DFT results

crystal & symmetry & case & theory & remark & result \\
\hline
Hf3SiO8 & I-42m & - & DFT-r2SCAN & - & E_f -3.57 eV/atom \\
In3Se4S & No. 8 & - & RPBE & on (001) & potential of zero charge (RPBE) 1.19 V; EDL capacitance calculated with the RPBE functional 12.0 μF/cm² \\
Ba10V6O25 & No. 174 & - & DFT-HSE06 & - & computed band-gap energy 3.68 eV \\
BaSiTeSe2 & Pnma & - & DFT-r2SCAN & - & shear modulus G 17 GPa; Young's modulus (Y) 43 GPa \\
Cs2NiPt3Ge4 & P1 & - & DFT-r2SCAN & - & atomic volume 23.3 Å^3/atom \\
Na2LiBa4AgTe4F4 & No. 115 & (102) surface & r2SCAN+rVV10 & - & specific surface energy 0.59 J/m² \\
RuPd & No. 129 & - & DFT-r2SCAN & - & shear modulus G 117 GPa; Young's modulus (Y) 300 GPa \\
ThCu2As2 & No. 164 & - & DFT-r2SCAN & - & atomic volume 19.8 Å^3/atom \\
NaSr6O6(O2) & P21/m & - & DFT-r2SCAN & - & total magnetic moment per atom 0.00 μB/atom \\
SrCuScS3 & No. 63 & - & DFT-r2SCAN & - & total magnetic moment per atom 0.00 μB/atom \\
L21 Ru2NbAl & - & - & DFT-r2SCAN & - & E_f -0.75 eV/atom \\
Ca2IrSi & No. 160 & - & r2SCAN+rVV10 & - & total magnetic moment per atom 0.00 μB/atom \\